DFT results

Formula, System, Method, Remark, Result
non-crystalline Ga-Zn oxide of metal composition Ga:Zn = 1:1, "Ga atom (neighbours O at 1.81, 1.89 and 1.90 Å; H at 1.62 Å; nearest metal Zn at 3.05 Å; 1.62 Å from the defect) at an O vacancy holding one H (charge +1; as H on metal; the missing O was bonded to 2 Ga and 1 Zn; nearest metals Ga at 1.8 Å, Zn at 2.1 Å, Ga at 2.8 Å, Zn at 2.9 Å and Ga at 3.2 Å)", LAK ΔSCF on r²SCAN geometries, "not checked against measurements; a learned potential made the glass; without the cell's charged background, about 0.2 eV higher per unit of positive charge", ΔBE(Ga 2p) relative to the Ga mean in the defect-free film 0.40 eV
amorphous In-Ga-Zn oxide (In:Ga:Zn = 3:1:1), "Ga atom (neighbours O at 1.91, 1.96, 1.97, 1.98 and 2.18 Å; H at 1.76 Å; nearest metal Zn at 2.91 Å; 1.76 Å from the defect) at interstitial H (charge -1; as H on metal; nearest metals Ga at 1.8 Å, In at 1.9 Å, Zn at 3.0 Å, In at 3.4 Å and In at 3.4 Å)", LAK ΔSCF on r²SCAN geometries, "not checked against measurements; a learned potential made the glass; usually not the lowest form at this charge; without the cell's charged background, about 0.2 eV higher per unit of positive charge", ΔBE(Ga 2p) relative to the Ga mean in the defect-free film -0.20 eV
a-HfO2/a-InGaZnO4 stack, Ga atom (bonded to 3 O at 1.91 to 2.00 Å and 1 In at 2.96 Å; 1.6 Å from the defect's centre; 6.6 Å into the amorphous InGaZnO4 from the other interface) at an O vacancy (charge 0; 6.5 Å into the amorphous InGaZnO4 from the interface) in a stack, HSE06 ΔSCF, atoms' shifts narrowly missed their lab check; one small model of the interface, Ga 2p binding energy shift relative to the average inside the defect-free amorphous InGaZnO4 -0.18 eV
a-In–Ga–Zn–O with cation ratio In:Ga:Zn = 1:4:1, "Ga atom (with a share of the trapped electrons; neighbours O at 1.96, 2.01 and 2.03 Å; nearest metal Ga at 3.11 Å; 1.55 Å from the defect) at an O vacancy (charge 0; the missing O was bonded to 1 In and 3 Ga; nearest metals Ga at 1.5 Å, Ga at 2.0 Å, Ga at 2.4 Å, In at 2.5 Å and Ga at 3.2 Å)", r²SCAN ΔSCF, not checked against measurements; a learned potential made the glass, ΔBE(Ga 2p) relative to the Ga mean in the defect-free film -0.78 eV